Calculated properties

| formula | case | theory | remark | isotropic ²⁷Al hyperfine coupling a [MHz] | axial ²⁷Al hyperfine coupling b (A∥ = a + 2b) [MHz] |
|---|---|---|---|---|---|
| aluminum nitride | nearest-neighbor B_{Al}–Be_{Al} pair, charge 0, spin 1/2, about C1 symmetry, nucleus: Al with 4 N at 1.87 to 1.95 Å, 1.95 Å from the atom with the most spin | HSE06 | the isotropic part lacks core polarization | -26.3 | 0.83 |
| sapphire (aluminium oxide) | nearest-neighbor Mg_{Al}–Y_{Al} pair, charge 0, spin 1/2, about C1 symmetry, nucleus: Al with 6 O at 1.80 to 1.99 Å, 1.97 Å from the atom with the most spin | r2SCAN on HSE06 geometries | the isotropic part lacks core polarization | -13.7 | -0.50 |